DFT results

Q: What does PET-MAD-S 1.6 (machine-learned potential) give for GaPt2Hf in P6_3/mmc (remark: without LO-TO splitting)?
A: The highest phonon wavenumber at q = 0 (without LO–TO splitting) is 216 cm^-1.

Q: What does r2SCAN give for Ga2SrO4 in Pnma?
A: The CBM effective mass is 0.30 mₑ.

Task: estimate the HSE12s result for marcasite-type RuN2 (under uniaxial strain of +4.5% in the [001] direction).
Answer: cell volume per atom 9.0 A^3/atom

Q: What does vdW-DF2 give for La6SbAs3Se2 in C2?
A: The formation energy is -1.72 eV per atom.

Q: What does LDA give for PdBaO3 in C2/m (remark: doubtful)?
A: The CBM effective mass is 1.01 mₑ.

Task: estimate the HSE06 result for AlScCu2Se4 in I-42m ((001) in-plane biaxial strain of +0.5%).
Answer: calculated direct band gap 2.427 eV, strain-induced change in total energy 0.255 meV atom⁻¹ and mean in-plane normal stress in the tension-positive convention 0.347 GPa

Task: estimate the SG4 result for Ba2Ag3In in Cm.
Answer: density of states N(E) averaged over approximately E_F ± 0.2 eV 0.598 states/eV per atom

Task: estimate the optPBE-vdW result for Hg2Rb2TeSe in C2/m.
Answer: formation energy -0.60 eV per atom